Computed values

LDA run on TlNi3O6 in C2/m, (100) surface plane, 9.4 Å film finished: workfunction = 6.56 eV
r²SCAN run on La2Ni4GeP3 in Cmm2, antimony substituting for phosphorus (site 3 of 3), 1 in 9 finished: substitution energy = 0.85 eV
PET-OMat-S (machine-learned potential) run on Rb2TeCl2Br4 in I4/m, S substituting for Te, 1 in 4 finished: substitution energy = 2.44 eV
LDA run on KCaAs in P4/nmm, (100) surface plane, 12.7 Å film finished: valence band maximum below the vacuum level = 3.68 eV
LDA run on Pt2B, (010)-oriented film, about 8 Å thick, with Pd for the outermost Pt finished: workfunction = 4.87 eV
SevenNet-0 (machine-learned potential) run on Mo3Cr in Pm-3n, neutral Mo vacancy, 32-atom cell, Mo-rich finished: defect formation energy = 2.72 eV
HSEsol run on MgZn2S2Se in Imm2, (100) surface plane, 11.7 Å film (remark: doubtful: it includes the strain energy of another functional's geometry) finished: surface formation energy = 0.49 J m-2
optPBE-vdW run on Ba2Zn in I4/mcm, (101) surface plane, 8.2 Å film (remark: doubtful: it includes the strain energy of another functional's geometry) finished: surface formation energy = 0.43 J m-2
HSE06 run on ScSe2 in C2/m, (001) surface, 20.9 Å film finished: calculated band-gap energy = 1.31 eV
r2SCAN+SOC run on AuGa in P63/mmc, (11-20) surface plane, 9.6 Å film finished: workfunction = 4.48 eV
r²SCAN run on HgGaTeI, zinc substituting for gallium in a sheet, 1 in 9 (remark: doubtful) finished: valence band maximum below the vacuum level = 5.42 eV
r²SCAN run on rutile (TiO2), cobalt substituting for titanium, 1 in 16 finished: calculated electronic gap between occupied and empty levels = 0.296 eV
vdW-DF-cx run on ZrIrP in Pnma, (100) surface plane, 16.2 Å film finished: workfunction = 4.63 eV
r²SCAN run on InGaN2 in Amm2, neutral nitrogen monovacancy (site 4 of 5), 32-atom cell finished: average outward relaxation of the first-neighbor shell around the defect = 0.003 Å, largest displacement of a host atom = 0.286 Å
v2-sregTM run on Mg2YNi, (001)-oriented film, about 12 Å thick (on the ordered crystal's own axes) finished: DOS near E_F (about ±0.2 eV) = 0.558 states/eV per atom
PBEsol run on Zr6Si2O15F in P1, middle pair (remark: doubtful) finished: total magnetization of the cell = 0.222 Bohr magnetons, largest atomic spin magnetic moment = 0.232 Bohr magnetons